Calculations on Gd2Ti2O7(110) [Fd-3m] grown on InP(110) [F-43m] with r2SCAN+rVV10 yield a work of separation of 0.351 J/m², a shortest distance across of 1.65 Å and an interface dipole of -1.36 eV.

With r²SCAN, we obtain for ScZr3Sb2 (#107) a density of 6.82 g/cm³, an energy above competing phases of 3 meV/atom, a cohesive energy of 5.16 eV/atom and a states at Fermi level of 0.92 per eV per atom.

Calculations on Fm-3m Pt(110) on P4mm BaTiO3(110), fit 2 with r2SCAN+rVV10 (remark: this method failed a lab check: work of separation) yield a work of separation of 1.57 J/m².

With r2SCAN+rVV10, we obtain for RuAl(100) [Pm-3m] grown on MnGa(001) [P4/mmm] a work of separation of 4.45 J/m² and a shortest distance across of 2.40 Å.

With r2SCAN+rVV10, we obtain for PdCu3(110) [Pm-3m] grown on TiSi(110) [Pnma] a work of separation of 3.57 J/m², a shortest distance across of 2.36 Å and a contact potential of 0.292 eV.

With r2SCAN+rVV10, we obtain for Al(110) [Fm-3m] grown on Co2MnAl(110) [Fm-3m] a work of separation of 3.74 J/m², a shortest distance across of 2.37 Å and a contact potential of -0.587 eV.

With r2SCAN+rVV10, we obtain for SiC(110) [F-43m] grown on CuGaSe2(110) [I-42d] a work of separation of 1.44 J/m², a shortest distance across of 1.95 Å and an interface dipole of 0.301 eV.

Calculations on ZnO(10-10) [P6_3mc] grown on LiCl(100) [Fm-3m] with r2SCAN+rVV10 yield a work of separation of 0.625 J/m², a shortest distance across of 1.90 Å and an interface dipole of 0.0733 eV.

With r2SCAN+rVV10, we obtain for P63/mmc Co(0001) on P63mc CuI(0001)B, fit 3 (remark: this method failed a lab check: work of separation) a work of separation of 1.28 J/m².

Calculations on the PbTiO3/BaxSr1−xTiO3 (x = 0.5) heterojunction, coherently strained to (001)-oriented Ba0.5Sr0.5TiO3 with a dielectric-dependent hybrid with spin–orbit coupling yield a hole barrier from the first layer into the second of 0.820 eV, a calculated first layer's gap of 2.44 eV and a calculated second layer's gap of 3.29 eV.

Calculations on Rb2O(110) [Fm-3m] grown on SiO2(01-11) [P3_221], coincidence cell 4 with r2SCAN+rVV10 yield a shortest distance across of 1.60 Å.

Calculations on the In(101)/YPO4(100) interface with r2SCAN+rVV10 (remark: this method failed a lab check: a work of adhesion's change between two substrates) yield a work of separation of 0.470 J/m², a work of adhesion (at most twice the metal's surface energy) of 0.474 J/m² and a contact angle of 94.8 degrees.

With r²SCAN, we obtain for TiGe2 on Ge(111) an interface energy of 1.08 J/m².

With r2SCAN+rVV10 with HSE06 band edges, we obtain for ZrO2(100) [Pca2_1] with a NaHF2(01-12) [R-3m] overlayer a valence offset (film less substrate) of -3.82 eV and a conduction offset (film less substrate) of 0.0947 eV.

With r2SCAN+rVV10, we obtain for Y5Ge3(0001) [P6_3/mcm] grown on WC(11-20) [P-6m2] a work of separation of 3.08 J/m², a shortest distance across of 2.33 Å and a contact potential of -2.39 eV.

Calculations on MnIr(101) [P4/mmm] grown on LuRh2(111) [Fd-3m] with r2SCAN+rVV10 yield a work of separation of 4.48 J/m², a shortest distance across of 2.64 Å and a contact potential of -0.131 eV.